Simulation summary

Compound; Symmetry; Method; Relative energy vs. the I4/mmm polymorph [meV/atom]
orthorhombic Ta2O5; Cmmm; PBEsol; -149.9